Computed values

AlAuS2 [C2/c] by r2SCAN+rVV10 shifted to the HSE06 gap → direct-transition absorption onset at α = 1 × 10⁴ cm⁻¹ 3.87 eV, calculated energy difference ΔE (absorption onset minus band gap) 0.26 eV, direct-transition absorption onset at α = 10 × 10⁴ cm⁻¹ 4.25 eV, α_dir(589 nm) 0.00 per μm, ideal solar cell efficiency for a 0.5 μm thick absorber with direct absorption only 0.1 %
GeF3 [R-3] by r2SCAN shifted to the HSE06 gap → direct-transition absorption onset at α = 1 × 10⁴ cm⁻¹ 5.95 eV, calculated energy difference ΔE (absorption onset minus band gap) 0.18 eV, direct-transition absorption onset at α = 10 × 10⁴ cm⁻¹ 6.09 eV, α_dir(589 nm) 0.00 per μm, ideal solar cell efficiency for a 0.5 μm thick absorber with direct absorption only 0.0 %
C14H15BrN2O2 [C2] by r2SCAN+rVV10 shifted to the HSE06 gap → direct-transition absorption onset at α = 1 × 10⁴ cm⁻¹ 3.90 eV, calculated energy difference ΔE (absorption onset minus band gap) 0.03 eV, direct-transition absorption onset at α = 10 × 10⁴ cm⁻¹ 3.94 eV, α_dir(589 nm) 0.00 per μm, ideal solar cell efficiency for a 0.5 μm thick absorber with direct absorption only 0.1 %
Y2CeNa3S6 [C2/m] by r2SCAN shifted to the HSE06 gap → direct-transition absorption onset at α = 1 × 10⁴ cm⁻¹ 3.06 eV, calculated energy difference ΔE (absorption onset minus band gap) 0.15 eV, direct-transition absorption onset at α = 10 × 10⁴ cm⁻¹ 5.54 eV, α_dir(589 nm) 0.00 per μm, ideal solar cell efficiency for a 0.5 μm thick absorber with direct absorption only 3.1 %
LiMoO2(AsO4) [P21] by r2SCAN shifted to the HSE06 gap → direct-transition absorption onset at α = 1 × 10⁴ cm⁻¹ 4.50 eV, calculated energy difference ΔE (absorption onset minus band gap) 0.44 eV, direct-transition absorption onset at α = 10 × 10⁴ cm⁻¹ 4.80 eV, α_dir(589 nm) 0.00 per μm, ideal solar cell efficiency for a 0.5 μm thick absorber with direct absorption only 0.0 %
C11H11BrO2S [P-1] by r2SCAN+rVV10 shifted to the HSE06 gap → direct-transition absorption onset at α = 1 × 10⁴ cm⁻¹ 4.79 eV, calculated energy difference ΔE (absorption onset minus band gap) 0.04 eV, direct-transition absorption onset at α = 10 × 10⁴ cm⁻¹ 4.87 eV, α_dir(589 nm) 0.00 per μm, ideal solar cell efficiency for a 0.5 μm thick absorber with direct absorption only 0.0 %
YSc3B4O12 [P-1] by r2SCAN shifted to the HSE06 gap → direct-transition absorption onset at α = 1 × 10⁴ cm⁻¹ 6.38 eV, calculated energy difference ΔE (absorption onset minus band gap) 0.13 eV, direct-transition absorption onset at α = 10 × 10⁴ cm⁻¹ 6.86 eV, α_dir(589 nm) 0.00 per μm, ideal solar cell efficiency for a 0.5 μm thick absorber with direct absorption only 0.0 %
Cs2HI [R-3m] by r2SCAN+rVV10 shifted to the HSE06 gap → direct-transition absorption onset at α = 1 × 10⁴ cm⁻¹ 4.08 eV, calculated energy difference ΔE (absorption onset minus band gap) 0.11 eV, direct-transition absorption onset at α = 10 × 10⁴ cm⁻¹ 4.49 eV, α_dir(589 nm) 0.00 per μm, ideal solar cell efficiency for a 0.5 μm thick absorber with direct absorption only 0.0 %
Cu3Fe4P6O24 [P-1] by r2SCAN+U shifted to the HSE06 gap → direct-transition absorption onset at α = 1 × 10⁴ cm⁻¹ 3.70 eV, calculated energy difference ΔE (absorption onset minus band gap) 0.17 eV, direct-transition absorption onset at α = 10 × 10⁴ cm⁻¹ 4.78 eV, α_dir(589 nm) 0.00 per μm, ideal solar cell efficiency for a 0.5 μm thick absorber with direct absorption only 0.3 %
C15H14O2 [P-1] by r2SCAN+rVV10 shifted to the HSE06 gap → direct-transition absorption onset at α = 1 × 10⁴ cm⁻¹ 4.01 eV, calculated energy difference ΔE (absorption onset minus band gap) 0.11 eV, direct-transition absorption onset at α = 10 × 10⁴ cm⁻¹ 4.86 eV, α_dir(589 nm) 0.00 per μm, ideal solar cell efficiency for a 0.5 μm thick absorber with direct absorption only 0.0 %
ordered Cs0.5Na0.5BH4 [R-3m] by r2SCAN shifted to the HSE06 gap → direct-transition absorption onset at α = 1 × 10⁴ cm⁻¹ 7.06 eV, calculated energy difference ΔE (absorption onset minus band gap) 0.29 eV, direct-transition absorption onset at α = 10 × 10⁴ cm⁻¹ 7.19 eV, α_dir(589 nm) 0.00 per μm, ideal solar cell efficiency for a 0.5 μm thick absorber with direct absorption only 0.0 %
C10H18O4 [P-1] by r2SCAN+rVV10 shifted to the HSE06 gap → direct-transition absorption onset at α = 1 × 10⁴ cm⁻¹ 7.51 eV, calculated energy difference ΔE (absorption onset minus band gap) 0.84 eV, direct-transition absorption onset at α = 10 × 10⁴ cm⁻¹ 7.77 eV, α_dir(589 nm) 0.00 per μm, ideal solar cell efficiency for a 0.5 μm thick absorber with direct absorption only 0.0 %
Tl2AgF8 [C2/m] by r2SCAN shifted to the HSE06 gap → direct-transition absorption onset at α = 1 × 10⁴ cm⁻¹ 2.85 eV, calculated energy difference ΔE (absorption onset minus band gap) 0.29 eV, direct-transition absorption onset at α = 10 × 10⁴ cm⁻¹ 2.94 eV, α_dir(589 nm) 0.00 per μm, ideal solar cell efficiency for a 0.5 μm thick absorber with direct absorption only 5.3 %
AuLaOS [P2_1] by r2SCAN shifted to the HSE06 gap → direct-transition absorption onset at α = 1 × 10⁴ cm⁻¹ 3.44 eV, calculated energy difference ΔE (absorption onset minus band gap) 0.21 eV, direct-transition absorption onset at α = 10 × 10⁴ cm⁻¹ 3.66 eV, α_dir(589 nm) 0.00 per μm, ideal solar cell efficiency for a 0.5 μm thick absorber with direct absorption only 1.4 %
Pd2HgRb3F9 [P-3m1] by r2SCAN shifted to the HSE06 gap → direct-transition absorption onset at α = 1 × 10⁴ cm⁻¹ 3.31 eV, calculated energy difference ΔE (absorption onset minus band gap) 0.07 eV, direct-transition absorption onset at α = 10 × 10⁴ cm⁻¹ 3.46 eV, α_dir(589 nm) 0.00 per μm, ideal solar cell efficiency for a 0.5 μm thick absorber with direct absorption only 2.2 %
C7H14ClN10O6Pr [P-1] by r2SCAN+rVV10 shifted to the HSE06 gap (remark: 4f levels left out) → direct-transition absorption onset at α = 1 × 10⁴ cm⁻¹ 5.34 eV, calculated energy difference ΔE (absorption onset minus band gap) 0.01 eV, direct-transition absorption onset at α = 10 × 10⁴ cm⁻¹ 5.44 eV, α_dir(589 nm) 0.00 per μm, ideal solar cell efficiency for a 0.5 μm thick absorber with direct absorption only 0.0 %
ordered Ba0.75Sr0.25S [P4/mmm] by r2SCAN+rVV10 shifted to the HSE06 gap → direct-transition absorption onset at α = 1 × 10⁴ cm⁻¹ 3.26 eV, calculated energy difference ΔE (absorption onset minus band gap) 0.14 eV, direct-transition absorption onset at α = 10 × 10⁴ cm⁻¹ 3.67 eV, α_dir(589 nm) 0.00 per μm, ideal solar cell efficiency for a 0.5 μm thick absorber with direct absorption only 2.5 %
CsSr2AtO6 [R3] by r2SCAN shifted to the HSE06 gap → direct-transition absorption onset at α = 1 × 10⁴ cm⁻¹ 3.16 eV, calculated energy difference ΔE (absorption onset minus band gap) 0.32 eV, direct-transition absorption onset at α = 10 × 10⁴ cm⁻¹ 3.33 eV, α_dir(589 nm) 0.00 per μm, ideal solar cell efficiency for a 0.5 μm thick absorber with direct absorption only 2.9 %
CrVO4-type titanium(III) phosphate by r2SCAN+U shifted to the HSE06 gap → direct-transition absorption onset at α = 1 × 10⁴ cm⁻¹ 3.46 eV, calculated energy difference ΔE (absorption onset minus band gap) 0.22 eV, direct-transition absorption onset at α = 10 × 10⁴ cm⁻¹ 5.12 eV, α_dir(589 nm) 0.00 per μm, ideal solar cell efficiency for a 0.5 μm thick absorber with direct absorption only 1.0 %
NaKS2O7 [P-1] by r2SCAN shifted to the HSE06 gap → direct-transition absorption onset at α = 1 × 10⁴ cm⁻¹ 8.60 eV, calculated energy difference ΔE (absorption onset minus band gap) 1.09 eV, direct-transition absorption onset at α = 10 × 10⁴ cm⁻¹ 9.25 eV, α_dir(589 nm) 0.00 per μm, ideal solar cell efficiency for a 0.5 μm thick absorber with direct absorption only 0.0 %
perovskite-type rubidium niobate [Amm2] by r2SCAN shifted to the HSE06 gap → direct-transition absorption onset at α = 1 × 10⁴ cm⁻¹ 4.68 eV, calculated energy difference ΔE (absorption onset minus band gap) 0.92 eV, direct-transition absorption onset at α = 10 × 10⁴ cm⁻¹ 4.85 eV, α_dir(589 nm) 0.00 per μm, ideal solar cell efficiency for a 0.5 μm thick absorber with direct absorption only 0.0 %
PuAg2NaCl6 [R-3] by r2SCAN+rVV10 shifted to the HSE06 gap → direct-transition absorption onset at α = 1 × 10⁴ cm⁻¹ 4.89 eV, calculated energy difference ΔE (absorption onset minus band gap) 1.35 eV, direct-transition absorption onset at α = 10 × 10⁴ cm⁻¹ 4.95 eV, α_dir(589 nm) 0.00 per μm, ideal solar cell efficiency for a 0.5 μm thick absorber with direct absorption only 0.3 %
Ce2SiO4Se [Pbcm] by r2SCAN+U shifted to the HSE06 gap → direct-transition absorption onset at α = 1 × 10⁴ cm⁻¹ 3.64 eV, calculated energy difference ΔE (absorption onset minus band gap) 0.19 eV, direct-transition absorption onset at α = 10 × 10⁴ cm⁻¹ 4.84 eV, α_dir(589 nm) 0.00 per μm, ideal solar cell efficiency for a 0.5 μm thick absorber with direct absorption only 0.8 %
C5H5NIBr [P-1] by r2SCAN+rVV10 shifted to the HSE06 gap → direct-transition absorption onset at α = 1 × 10⁴ cm⁻¹ 2.98 eV, calculated energy difference ΔE (absorption onset minus band gap) 0.11 eV, direct-transition absorption onset at α = 10 × 10⁴ cm⁻¹ 3.28 eV, α_dir(589 nm) 0.00 per μm, ideal solar cell efficiency for a 0.5 μm thick absorber with direct absorption only 4.8 %